Simulation summary

| compound | symmetry | expt. | theory | remark | energy of formation [eV/atom] |
|---|---|---|---|---|---|
| orthorhombic In2 La1 Pt1 | Cmcm | - | PBEsol | - | -0.78 |
| Mo2SSe3 | P21/m | - | PET-OMAD-S+D3(BJ) (machine-learned potential) | - | -0.79 |
| rhombohedral Al4 C6 Ti3 | R-3m | - | r²SCAN | - | -0.57 |
| Y3PtZn2 | P-3m1 | - | SevenNet-0 (machine-learned potential) | - | -0.68 |
| Ca2Ag8BiSb | P-4m2 | - | HSE06 | - | -0.25 |
| tetragonal Ge1 Ti1 W1 | P4/nmm | - | RPA@r²SCAN | - | -0.29 |
| Pb2CdSnS4 | R-3m | - | PBEsol | - | -0.53 |
| monoclinic In4 Pb1 Pd6 Sn1 | C2/m | - | PBEsol | - | -0.44 |
| trigonal Pb4 Se7 Te1 Zn4 | P3m1 | - | AM05 | doubtful: it includes the strain energy of another functional's geometry | -0.44 |
| orthorhombic As1 K2 Tl1 | Amm2 | - | r²SCAN | - | -0.42 |
| monoclinic Cs2 Hg2 Te3 | C2/m | - | HSE06 | - | -0.68 |
| trigonal Cd4 O1 Te3 | P3m1 | - | HSE06 | - | -0.51 |
| triclinic Al1 In1 S5 Te1 | P1 | - | HSE06 | doubtful: it includes the strain energy of another functional's geometry | -0.47 |
| AgAu3Al4O8 | R-3m | - | HSE06 | - | -1.97 |
| cubic Cs2 Ir1 Na1 O6 | Fm-3m | - | r²SCAN | - | -1.12 |
| rhombohedral Hf1 Nb1 S6 V1 | R3 | - | rev-vdW-DF2 | - | -1.27 |
| Ti5MoCu4 | P4/mmm | - | HSE06 | doubtful | -0.07 |
| rhombohedral C1 Hf3 N2 Zr1 | R3m | - | PET-OMAD-S (machine-learned potential) | - | -1.41 |
| tetragonal Co4 Ir3 Rh1 | P4mm | - | MACE-MPA-0 (machine-learned potential) | - | 0.05 |
| monoclinic Pt1 S4 Te4 Ti3 | P2/m | - | SevenNet-l3i5 (machine-learned potential) | doubtful: it includes the strain energy of another functional's geometry | -0.75 |
| rhombohedral Al4 Ca1 Cu1 Ge2 | R-3m | - | BEEF-vdW | - | -0.28 |
| trigonal Bi4 In1 Se7 | P-3m1 | - | vdW-DF3-opt1 | doubtful: it includes the strain energy of another functional's geometry | -0.38 |
| tetragonal Au3 Mn2 | I4/mmm | - | PBEsol | - | -0.01 |
| orthorhombic Fe1 V11 | Immm | - | HSE06 | doubtful: it includes the strain energy of another functional's geometry | 0.04 |
| beta-B2O3 | - | B2O3 (phase not stated): formation enthalpy = -302 kcal/mol (298 K, crystalline) | RPA@r²SCAN | - | -2.58 |
| tetragonal Al2 Nb5 Ta1 W4 | I4mm | - | PBEsol | - | -0.10 |
| monoclinic ordered GaTe0.25Se0.75 | Cm | - | LDA | doubtful: it includes the strain energy of another functional's geometry | -0.47 |
| trigonal Al3 Co1 Ni2 | P-3m1 | - | PET-OMat-S (machine-learned potential) | - | -0.62 |
| monoclinic ordered Bi4Se0.5S2.5 | C2/m | - | vdW-DF-C09 | doubtful: it includes the strain energy of another functional's geometry | -0.36 |
| TiRhCoSn | R3m | - | PET-OMat-S (machine-learned potential) | - | -0.51 |
| rhombohedral F6 In1 Rh1 | R-3 | - | PBEsol | - | -1.99 |
| LiLa2AgO2Se2 | P-4m2 | - | r²SCAN+D4 | doubtful: it includes the strain energy of another functional's geometry | -2.51 |